According to DFT (r2SCAN), BaPd$_{3}$Bi$_{2}$ (space group C2/m) has a density of 9.99 g/cm³, an energy relative to competing phases of 24 meV per atom, an atomization energy per atom of 3.72 eV/atom and a DOS at E$_{F}$ of 0.49 per eV per atom.
At the r2SCANh level, SrAs2 (space group P21/m) shows a density of 5.08 g/cm³ and an energy relative to competing phases of 33 meV per atom.
At the r2SCAN+rVV10 level, MgHg4Te5 (space group I-4) shows a density of 7.06 g/cm³, an energy relative to competing phases of 11 meV per atom and an atomization energy per atom of 2.05 eV/atom.
According to MS2, SrPd2Zn3 (space group P6/mmm) has a density of 7.66 g/cm³ and a DOS at E$_{F}$ of 0.43 per eV per atom.
At the DFT (r2SCAN) level, Ba$_{3}$IrN$_{3}$ (space group P6$_{3}$/m) shows a density of 6.72 g/cm³, an energy relative to competing phases of 52 meV per atom, an atomization energy per atom of 4.56 eV/atom and a DOS at E$_{F}$ of 0.30 per eV per atom.
At the r2SCAN+U level, Ca$_{2}$CrO$_{4}$ (space group Pna2$_{1}$) shows a density of 3.65 g/cm³ and an energy relative to competing phases of 28 meV per atom.
At the r2SCANh level, Sr15NiGe16O48 (space group Imm2) shows a density of 6.31 g/cm³ and an energy relative to competing phases of 105 meV per atom.
According to DFT (r2SCAN), MnFe$_{5}$Al$_{6}$ (space group Cmmm) has a density of 5.30 g/cm³, an energy relative to competing phases of -9 meV per atom, an atomization energy per atom of 4.28 eV/atom and a DOS at E$_{F}$ of 0.35 per eV per atom.
According to DFT (r2SCAN), Ag$_{2}$InAlO$_{4}$ (space group P$\bar{3}$m1) has a density of 6.82 g/cm³, an energy relative to competing phases of 96 meV per atom and an atomization energy per atom of 4.50 eV/atom.
At the r2SCAN+rVV10 level, Cu$_{2}$ZrTe$_{3}$ (space group C2/m) shows a density of 6.70 g/cm³, an energy relative to competing phases of -35 meV per atom, an atomization energy per atom of 4.22 eV/atom and a DOS at E$_{F}$ of 0.02 per eV per atom.
According to DFT (r2SCAN), TiNb$_{2}$O$_{6}$ (space group P321) has a density of 5.42 g/cm³, an energy relative to competing phases of 49 meV per atom and an atomization energy per atom of 6.77 eV/atom.
At the r2SCAN+rVV10 level, CdIn$_{2}$SiAs$_{4}$ (space group I$\bar{4}$2m) shows a density of 5.38 g/cm³, an energy relative to competing phases of 4 meV per atom and an atomization energy per atom of 3.23 eV/atom.
According to r2SCAN+rVV10, YAlS$_{3}$ (space group Ama2) has a density of 2.78 g/cm³, an energy relative to competing phases of 65 meV per atom and an atomization energy per atom of 5.26 eV/atom.
According to r2SCAN+rVV10, SrAlSiN$_{3}$ (space group Cc) has a density of 4.21 g/cm³, an energy relative to competing phases of 1 meV per atom and an atomization energy per atom of 5.68 eV/atom. In experiments on SrAlSiN3 (orthorhombic, Cmc21), the density is 4.145 g/cm³ (calculated from X-ray cell).
According to DFT (r2SCAN), YPt$_{5}$As (space group P4/mmm) has a density of 15.87 g/cm³, an energy relative to competing phases of -24 meV per atom, an atomization energy per atom of 5.82 eV/atom and a DOS at E$_{F}$ of 0.26 per eV per atom.
At the DFT (r2SCAN) level, Zr$_{2}$CdIn$_{3}$ (space group Cmmm) shows a density of 8.10 g/cm³, an energy relative to competing phases of -9 meV per atom, an atomization energy per atom of 3.66 eV/atom and a DOS at E$_{F}$ of 0.39 per eV per atom.
At the r2SCAN+rVV10 level, CaYBiSe$_{4}$ (space group Pnma) shows a density of 5.68 g/cm³, an energy relative to competing phases of 21 meV per atom and an atomization energy per atom of 4.43 eV/atom.
At the r2SCAN+rVV10 level, GdSiCl (space group P$\bar{3}$m1) shows a density of 5.29 g/cm³, an energy relative to competing phases of 35 meV per atom, an atomization energy per atom of 5.05 eV/atom and a DOS at E$_{F}$ of 0.21 per eV per atom.
According to DFT (r2SCAN), Ba$_{2}$ZnTeO$_{6}$ (space group R$\bar{3}$m) has a density of 6.63 g/cm³, an energy relative to competing phases of -41 meV per atom and an atomization energy per atom of 4.69 eV/atom.
At the DFT (r2SCAN) level, Mg$_{3}$InGaO$_{6}$ (space group R3m) shows a density of 4.55 g/cm³, an energy relative to competing phases of 52 meV per atom and an atomization energy per atom of 4.97 eV/atom.
At the r2SCAN+U level, Mn$_{2}$VO$_{5}$ (space group Pnma) shows a density of 4.06 g/cm³.
At the DFT (PBEsol) level, La$_{11}$Au$_{12}$Bi$_{16}$As (space group P1) shows a density of 11.24 g/cm³ and an energy relative to competing phases of 46 meV per atom.
According to DFT (r2SCAN), V$_{16}$AsSe$_{15}$ (space group Cm) has a density of 5.88 g/cm³, an energy relative to competing phases of 16 meV per atom and an atomization energy per atom of 4.63 eV/atom.
According to DFT (r2SCAN), Pd$_{5}$GeBi (space group P4/mmm) has a density of 11.47 g/cm³, an energy relative to competing phases of -1 meV per atom, an atomization energy per atom of 4.18 eV/atom and a DOS at E$_{F}$ of 0.39 per eV per atom.